{"formula": "ordered Mg0.125Zn0.875Se", "sg": "F-43m, cubic", "case": "point defect Sn_Mg, chemically ordered alloy", "xc": "r2SCAN with HSE06 band edges", "remark": "such peaks were too low in GaN", "photoluminescence peak energy for radiative recombination of a valence-band hole with the defect in charge state +1 [eV]": 0.87}
{"formula": "amorphous mixed oxide of indium, gallium and zinc in the atomic proportions 3:1:1", "case": "In atom (bonded to 5 O; 3.17 Å from the defect) at an O vacancy holding one H (charge -1; as H on metal; the missing O was bonded to 3 In and 1 Ga; nearest metals Ga at 1.6 Å, In at 1.8 Å, In at 2.3 Å, In at 2.7 Å and In at 3.4 Å)", "xc": "LAK on r2SCAN geometries", "remark": "such values missed their lab check, which had only other elements; a learned potential made the glass; metals trap two of the electrons, and in HSE06 such forms are almost never as stable as charge +1", "¹¹⁵In quadrupolar coupling constant C_Q [MHz]": 202}
{"formula": "an O vacancy near the interface of amorphous SiO2 on β-Ga2O3(-201)", "case": "1.3 Å into the amorphous SiO2 from interface 2, at a site bonded to 2 Si", "xc": "TASK", "remark": "one site in one model; a metastable level in HSE06; the same calculation in HSE06 missed its lab check", "(+2/+1) charge-state transition level above the valence-band edge of β-Ga2O3 [eV]": 3.05, "(+1/0) charge-state transition level above the valence-band edge of β-Ga2O3 [eV]": 1.69}
{"formula": "diffusion of the interstitial C along the (112)[1-10] symmetric tilt grain boundary in θ-CuAl2", "xc": "r²SCAN", "remark": "not checked against measurements; some host atoms leave their sites in the lowest form", "E_seg relative to the same defect in bulk CuAl2 (negative = bound) [eV]": -0.29}
{"formula": "Ca-doped wurtzite ZnO with Ca on 8.33% of cation sites", "case": "biaxially strained (-2%) (0001) film, single Zn44Ca4O48 SQS, coherent polarization reversal through the layered hexagonal phase", "xc": "r²SCAN", "remark": "not checked against measurements", "switching barrier E_b [meV per formula unit]": 307.8, "energy difference between the reversed and initial states at fixed dopant positions [meV per formula unit]": 0.2, "spontaneous polarization P_s (half the switched charge along c) [μC cm⁻²]": 89.4}
{"formula": "GaAs", "case": "nearest-neighbor Sn_Ga–Va_As pair, charge +1, spin 1/2, about Cs symmetry, nucleus: Ga with 4 As at 2.45 to 2.47 Å, 4.15 Å from the atom with the most spin", "xc": "DD-PBE0 on HSE06 geometries", "remark": "this charge is never the stable one; the isotropic part lacks core polarization", "gallium-69 contact hyperfine constant [MHz]": 142, "dipolar hyperfine coupling T(⁶⁹Ga) (A∥ = A_iso + 2T) [MHz]": 5.40}
{"formula": "antimony on Si sites in the tetragonal MoSi2(110) / N-terminated WC-type TaN(0001) coincidence interface", "case": "solute replacing Si, d = 0.8 Å from the interface plane, solute density 1/0.71 nm⁻², coincidence cell 4:9, twist 0.1°, ε(TaN) = 2.8%, 2.5%", "xc": "r²SCAN", "remark": "not checked against measurements; an idealized interface, with no sites tried inside the TaN; the solute relaxes over 1 Å off that site", "segregation energy relative to a substitutional site in bulk MoSi2 (negative = favorable segregation) [eV]": -1.55}
{"formula": "gas-phase oxidative-addition pathway from Ru(CO)3 + H2S to RuH(SH)(CO)3", "xc": "ωB97X-D3(BJ)", "net atomic charge of Ru in the product from Hirshfeld population analysis [e]": 0.22}
{"formula": "OH/H-terminated Si0.5Ge0.5(100) (OH on Si and H on Ge of each dimer, alternating sides along the row)", "case": "C atom (in C3H9Si; bonded to 3 H and Si; one of 3 alike) of reacted SiHMe3 (split into C3H10OSi (with OH from the slab, with no bond to the surface) and H (on Si)), adsorption density 0.82 nm⁻²", "xc": "PBEsol ΔSCF on r2SCAN+rVV10 geometries", "remark": "its lab check passed, but had no case like this; one random arrangement of the alloy; other products may be lower", "binding energy E_b of the carbon 1s level with respect to the vacuum level of the surface without adsorbates (calibrated to one measured line) [eV]": 288.71}
{"formula": "exchange equilibrium [Hf(C2H4NO2)(OH)5]^2- + C2H5NO2 <=> [Hf(C2H4NO2)2(OH)4]^2- + H2O in aqueous medium", "case": "ligand, in any protonation state: glycinate", "xc": "PBE0-D3(BJ)/SMD//B3LYP-D4 with no outer waters", "remark": "not checked against measurements, and ωB97M-V/SMD's mean absolute error on binding constants is 9.3 log units", "log K_eq at 25 °C": 3.4}
{"formula": "non-crystalline In-Ga oxide of metal composition In:Ga = 1:2", "case": "Ga atom (bonded to 4 O; to 5 O without the defect; 2.97 Å from the defect) at an O vacancy (charge +2; the missing O was bonded to 1 In and 2 Ga; nearest metals In at 2.1 Å, Ga at 2.2 Å, Ga at 2.4 Å, Ga at 3.0 Å and Ga at 3.7 Å)", "xc": "LAK on r2SCAN geometries", "remark": "such values missed their lab check; a learned potential made the glass; includes a lasting rearrangement of the glass", "C_Q(⁷¹Ga) [MHz]": -16.6}
{"formula": "zircon-type ZrSiO4", "case": "point defect Se_O", "xc": "HSE", "remark": "this charge state isn't settled", "shortest Se–O separation, defect charge +6 [Å]": 1.64, "off-centre displacement of the Se atom at charge +6 [Å]": 1.49, "shortest Se–O separation, defect charge +4 [Å]": 1.71, "off-centre displacement of the Se atom at charge +4 [Å]": 1.12, "shortest Se–O separation, defect charge +3 [Å]": 1.73, "off-centre displacement of the Se atom at charge +3 [Å]": 0.90}
{"formula": "CH2CHCH2 adsorbed on Si-terminated IrSi(011) (axes b < a < c) precovered with 15.3 Si per nm²", "case": "1.57 nm² cell", "xc": "rev-vdW-DF2", "remark": "this method missed its lab check on clean surfaces; the surface itself rearranges; an adsorbed state may be short-lived; the layer is metastable", "formation energy w.r.t. CH4(g) + H2(g) [eV]": 1.82, "weakening of adsorption relative to the clean surface (positive if weaker) [eV]": -0.04}
{"formula": "substitutional Sb on the Si site at the NiSi2(111)/3C-SiC(111) coincidence interface (both sides Si-terminated)", "case": "most stable site, solute coverage 1 atom per 1.13 nm², 9:13 coincidence cell, 13.9° rotation, SiC strained 2.9% and 2.9%", "xc": "r²SCAN", "remark": "an idealized interface, with no sites tried inside the SiC", "distance between the antimony solute and its closest nickel neighbor [Å]": 2.43, "distance between the antimony solute and its closest silicon neighbor [Å]": 2.47, "distance between the antimony solute and its closest carbon neighbor [Å]": 3.27, "atoms-in-molecules (AIM) charge of the Sb solute atom [e]": -0.06, "Hirshfeld magnetic moment of the antimony solute [Bohr magnetons]": 0.00, "atomic volume of the Sb solute (Voronoi) [Å³]": 17.8}
{"formula": "SiO2 (amorphous, Si:OH = 6:1, model formula Si36O75H6)", "case": "reaction Si-OH + CH3OH → Si-OCH3 + H2O of one molecule with one Si-OH bond, r(Si–O) = 1.61 Å, θ(Si–O–H) = 120°, one bond selected for low E_TS, attacked Si CN = 4 (O), leaving O CN = 1 (H) + 1 (Si)", "xc": "r2SCAN+rVV10", "remark": "the glass is a bond-switching model", "zero-point correction ΔE_ZPE for the intact molecule adjacent to the bond before reaction (vs. isolated molecule and pristine glass) [eV]": 0.09, "ZPE(TS) − ZPE(free gas) − ZPE(empty glass) [eV]": -0.01, "vibrational zero-point term in the reaction energy (starting from the free molecule and the gas-free glass, ending with the by-product as free gas) [eV]": -0.02}
{"formula": "S_N-doped cubic BN (F-43m) at 1.56% N-site occupancy (1.3×10^21 cm^-3)", "case": "neutral dopants on a regular lattice, r2SCAN cell of the dopant-free crystal, SOC off", "xc": "LAK on r2SCAN geometries", "remark": "the same calculation in HSE06 missed its lab check", "optical effective mass of the undoped host in the rigid-band approximation at the same electron concentration [m_e]": 0.426, "unscreened plasma energy of the undoped host in the rigid-band approximation at the same electron concentration [eV]": 2.07}